Calculated properties

r2SCAN meta-GGA predicts that a neutral W interstitial (W_i) in WMoSe2Te2 (#187) (relative to the pure elements, supercell of 24 atoms) (remark: doubtful: it includes the strain energy of another functional's geometry) has a ΔEf of 4.56 eV.

vdW-DF-C09 predicts that the neutral Co vacancy (VCo) in spinel Co2SiO4 (relative to the pure elements, supercell of 28 atoms) (remark: doubtful: it includes the strain energy of another functional's geometry) has a ΔEf of 1.27 eV.

DFT (PBEsol) gives the neutral Se vacancy (VSe) in wurtzite ZnSe (#186) (Se-rich chemical potentials, 36 atoms per supercell, biaxial ε∥ = +2% in (0001)) (remark: doubtful: it includes the strain energy of another functional's geometry) a ΔEf of 3.75 eV.

DFT (PBE) predicts that a neutral O interstitial (O_i) in InGaAl2O6 (#146) (relative to the pure elements, supercell of 40 atoms) (remark: doubtful: it includes the strain energy of another functional's geometry) has a ΔEf of 2.93 eV.